{"compound": "CH3C(CH2)NCCH2 adsorbed on Si-terminated CoSi2(111)", "method": "detailed balance with unit sticking on rev-vdW-DF2", "remark": "this method missed its lab check on binding energies", "log10 of the desorption rate constant in s⁻¹ (200 °C)": -5.0, "log10 of the desorption rate constant in s⁻¹ (300 °C)": -0.8, "log10 of the desorption rate constant in s⁻¹ (400 °C)": 2.1}
{"compound": "the gas-phase dissociative electron attachment e⁻ + ReO2Cl3 → ReO2Cl2⁻ + Cl", "method": "B2GP-PLYP-D3(BJ)//ωB97X-D3(BJ)", "remark": "not checked against measurements", "thermochemical threshold energy at 0 K [eV]": -0.59}
{"compound": "a-InGaZnO (In:Ga:Zn = 5:1:6)", "system": "O atom (of those within 4 Å) whose 1s level changes most at an O vacancy (charge +2)", "method": "r2SCAN with half a core hole", "remark": "such values missed their lab check; a learned potential made the glass; some sites aren't minima in HSE06; some sites include a lasting rearrangement of the glass", "shift of the centroid of the O K-edge absorption (relative to the same atom without the defect, mean over 16 sites) [eV]": -0.16, "shift of the centroid of the O K-edge absorption (relative to the same atom without the defect, lowest of 16 sites) [eV]": -0.55, "shift of the centroid of the O K-edge absorption (relative to the same atom without the defect, highest of 16 sites) [eV]": 0.27, "scatter (1σ) of the shift of the centroid of the O K-edge absorption (over 16 sites) [eV]": 0.23}
{"compound": "amorphous indium zinc oxide with an atomic In:Zn ratio of 1:1", "system": "random atom, defectless", "method": "r2SCAN ΔSCF", "remark": "not checked against measurements; a learned potential made the glass", "core-level O 1s binding-energy shift (relative to its element's mean in the defect-free film, mean over the 4 sites where it's bonded to 4 In) [eV]": -0.15, "core-level O 1s binding-energy shift (relative to its element's mean in the defect-free film, mean over the 4 sites where it's bonded to 1 In and 3 Zn) [eV]": -0.04, "core-level Zn 2p binding-energy shift (relative to its element's mean in the defect-free film, mean over 8 sites) [eV]": 0.06, "core-level Zn 2p binding-energy shift (relative to its element's mean in the defect-free film, lowest of 8 sites) [eV]": -0.31, "core-level Zn 2p binding-energy shift (relative to its element's mean in the defect-free film, highest of 8 sites) [eV]": 0.32, "scatter (1σ) of the core-level Zn 2p binding-energy shift (over 8 sites) [eV]": 0.22}
{"compound": "β-Si3N4(0001) with 6.0 NH2/nm² and 6.0 NH/nm²", "system": "band of the bend of NH bonded to two Si (the lower in wavenumber of 2 such; one mode per cell) at the reacting site before the step N-H* + Hf(NEtMe)4 → N-Hf(NEtMe)3* + HNEtMe, cell covering 1.5 square nanometres", "method": "r2SCAN+rVV10", "remark": "not checked against measurements", "infrared intensity (per cell, field normal to the surface) [km/mol]": 1.2}
{"compound": "scandium-doped AlN, hexagonal BN-like polymorph with planarity enforced, 41.7% cation-site doping", "system": "epitaxially strained to the (0001) plane of the wurtzite phase at -2% biaxial strain, single Al28Sc20N48 SQS", "method": "HSE06 on r2SCAN+rVV10 geometries", "remark": "not checked against measurements", "highest filled level relative to the wurtzite film's (aligned at the anions) [eV]": 1.53, "lowest empty level relative to the wurtzite film's (aligned at the anions) [eV]": -0.88}
{"compound": "vacancy-compensated Bi-doped HfO2 (monoclinic, P21/c) with 12.5% Bi on cation sites and 3.12% vacancies on O sites", "system": "fully relaxed, single Hf28Bi4O62 SQS", "method": "DFT-HSE06", "remark": "not checked against measurements", "computed band gap (counting any defect levels) [eV]": 3.74}
{"compound": "perovskite CaTiO3 with 2 Y for Ca and 2 Al for Ti in 8 formula units", "system": "one quasi-random cell, stress-free, space group P1, pseudocubic axes a ≤ b ≤ c", "method": "DFT (LDA)", "remark": "not checked against measurements; the perovskite cell's tilts and polarity may come from its cation order; the cell is polar, so this may be a frozen ferroelectric's response; includes local shifts around the defects", "ionic polarization from formal charges [μC/cm²]": 7.9}
{"compound": "pentatitanium trisilicide", "space_group": "P63/mcm", "system": "(10-10)-oriented surface, outer planes as cut: Si2/Si2/Ti2/Ti2 at depths of 0.0/1.4/1.8/2.3 Å", "method": "RPBE//rev-vdW-DF2", "remark": "not checked against measurements", "surface energy (at mid-range chemical potentials) [J/m2]": 3.34}
{"compound": "gallium(III) nitride", "system": "vacancy–H complex (V_Ga–H_i), charge -1, spin 1/2, about C1 symmetry, nucleus: N with 4 Ga at 1.95 to 1.96 Å, 2.98 Å from the atom with the most spin, the lower in isotropic coupling's size of 2 such", "method": "DD-PBE0 on HSE06 geometries", "isotropic ¹⁴N hyperfine coupling a [MHz]": 4.10, "axial ¹⁴N hyperfine coupling b (A∥ = a + 2b) [MHz]": 2.03, "quadrupole coupling eQVzz/h of ¹⁴N [MHz]": -0.07, "net spin on the atom (in its Voronoi cell) [electrons]": 0.035}
{"compound": "tetragonal Hf0.5Zr0.5O2:Ti (P42/nmc, Ti at 12.5% of cations)", "system": "fully relaxed, single Hf14Zr14Ti4O64 SQS", "method": "DFT-PBEsol", "remark": "not checked against measurements; the tetragonal cell is distorted, and is tetragonal only on average", "computed band gap (counting any defect levels) [eV]": 3.13}
{"compound": "substrate-free ZrO2 film 6 cation layers thick, cut parallel to the (001) plane of the monoclinic P21/c crystal", "system": "per face and per 27 Å² cell: 2 O exchanged, each for 2 F", "method": "r2SCAN+rVV10", "remark": "not checked against measurements; the k-mesh can miss a band edge", "electron affinity (from the bulk band edge, mean of both faces) [eV]": 5.18}
{"compound": "H interstitial in amorphous In-Ga-Zn-O (In:Ga:Zn = 1:2:1)", "system": "simulation cell of 171 atoms, sample ID 8", "method": "r2SCAN + transition-state theory", "remark": "a learned potential made the glass; the activation energy is too high, to judge by measurements", "log10 of the defect's diffusivity in cm²/s (at 100 °C, Fermi level at the conduction band minimum, with trapping at charge -1)": -22.4, "log10 of the defect's diffusivity in cm²/s (at 200 °C, Fermi level at the conduction band minimum, with trapping at charge -1)": -17.9, "log10 of the defect's diffusivity in cm²/s (at 300 °C, Fermi level at the conduction band minimum, with trapping at charge -1)": -14.9, "log10 of the defect's diffusivity in cm²/s (at 400 °C, Fermi level at the conduction band minimum, with trapping at charge -1)": -12.8}
{"compound": "Zr4Al3", "space_group": "P6/mmm", "system": "Zr vacancy, multiplicity 2, site-symmetry group -6m2", "method": "RPBE + dilute-defect thermodynamics with r2SCAN vibrations", "remark": "the same calculation in r2SCAN missed its lab check on diffusion in compounds", "log10 of the equilibrium concentration per lattice site at 400 °C (stoichiometric crystal)": -25.2, "log10 of the equilibrium concentration per lattice site at 400 °C (0.2 at.% excess Al)": -22.3, "log10 of the equilibrium concentration per lattice site at 400 °C (0.2 at.% excess Zr)": -28.2}
{"compound": "free-standing (001) slab of polar orthorhombic (Pca21) Hf0.5Zr0.5O2 with 6 cation layers", "system": "polar c axis, layer-by-layer Hf/Zr ordering, coverage of 2 H2O on each face with 1 H⁺ relocated from the positive to the negative face, both per 26 Å²", "method": "r2SCAN+rVV10", "remark": "not checked against measurements", "surface stress along the cell's 5.04 Å edge (positive if tensile) [N/m]": 0.12, "surface stress perpendicular to the cell's 5.04 Å edge (positive if tensile) [N/m]": -1.33, "magnitude of the shear surface stress along the cell's 5.04 Å edge [N/m]": 1.00}
{"compound": "Al3Sc", "space_group": "Pm-3m", "system": "interstitial C, most stable site, C next to 4 Al and 2 Sc, C taken from CH4 with release of H2", "method": "DFT-r2SCAN", "remark": "not checked against measurements", "solution energy (without zero-point energy) [eV]": 2.28, "solution energy (with zero-point energy) [eV]": 1.73}
{"compound": "R3m InGaZnO4 with 2.78% of the O atoms replaced by H (1.4×10²¹ cm⁻³)", "system": "crystal with Ga and Zn in separate layers, periodic array of neutral dopants, site beside 1 Ga and 3 Zn, at the undoped r2SCAN lattice, site symmetry m, no spin-orbit coupling", "method": "TASK on r2SCAN geometries", "remark": "the same calculation in HSE06 missed its lab check", "rise of the absorption edge (undoped host with as many electrons in rigid bands) [eV]": 1.265, "optical effective mass (undoped host with as many electrons in rigid bands) [m_e]": 0.476, "unscreened plasma energy (undoped host with as many electrons in rigid bands) [eV]": 1.99}
{"compound": "gas-phase DEA reaction SnFI3 + e⁻ → SnI3 + F⁻", "method": "PBE0-D3(BJ)//ωB97X-D3(BJ)", "remark": "not checked against measurements", "thermochemical threshold energy at 0 K [eV]": 1.05}
{"compound": "NiHg4", "space_group": "Im-3m", "system": "after r2SCAN structural relaxation", "method": "DFT-PBEsol", "product ρλ of resistivity and mean free path (constant mean free path) [×10⁻¹⁶ Ω m²]": 24.7}
{"compound": "non-crystalline InGaZnO4 carrying 6.9 OH per nm² of surface", "system": "surface In atom (bonded to 4 O, and to O of the adsorbate; 1.4 Å below the adsorbate-free surface's top heavy atom) beside reacted CO2 (turned into CHO3 (with OH from the slab, on In and Zn)), adsorbed at a surface density of 0.86 × 10¹⁴ per cm²", "method": "r2SCAN on r2SCAN+rVV10 geometries", "remark": "one small patch, and a learned potential made the glass; the surface is metastable, as it has a lower form; other products may be lower", "Bader charge of In (ground state) [e]": 1.96, "Bader charge of In (with the core hole, counting its charge) [e]": 2.41}
{"compound": "the gas-phase dissociative electron attachment e⁻ + ZrCl3(O2CH) → ZrCl2(O2CH) + Cl⁻", "method": "PBE0-D3(BJ)//ωB97X-D3(BJ)", "remark": "not checked against measurements", "thermochemical threshold energy at 0 K [eV]": 1.13}
{"compound": "CHF3 adsorbate on Rh(111)", "method": "rev-vdW-DF2", "remark": "this method missed its lab check on binding energies", "harmonic free energy of adsorption at 10 Pa (200 °C) [eV]": 0.88, "harmonic free energy of adsorption at 10 Pa (300 °C) [eV]": 1.08, "harmonic free energy of adsorption at 10 Pa (400 °C) [eV]": 1.28}
{"compound": "free pair of neutral selenium and mercury atoms", "system": "lowest-lying state found, measured from the free-atom dissociation limit", "method": "scalar-relativistic r2SCAN", "remark": "not checked against measurements", "interaction energy (0.35 Å apart) [eV]": 9329.1, "interaction energy (0.4 Å apart) [eV]": 6434.5, "interaction energy (0.45 Å apart) [eV]": 4544.3, "interaction energy (0.5 Å apart) [eV]": 3237.3, "interaction energy (0.6 Å apart) [eV]": 1716.8, "interaction energy (0.7 Å apart) [eV]": 985.9}
{"compound": "gaseous Cu(OH)2⁺", "system": "triplet, cation of: dihydroxocopper", "method": "PBE0-D3(BJ)//ωB97X-D3(BJ)", "remark": "the singlet is spin-contaminated, so the true gap is probably about twice this", "electronic energy of the singlet relative to the triplet [eV]": 0.10}